DFT results

Calculations on CaPd4Si2 [P42/mnm] with r2SCAN with the coupling to phonons yield a linear specific heat coefficient at the r2SCAN level of 11.82 mJ/(mol K²). With r2SCAN with the coupling to phonons, we obtain for Hf2TiNbGa2 [P-4m2, #115] a linear specific heat coefficient at the r2SCAN level of 16.15 mJ/(mol K²).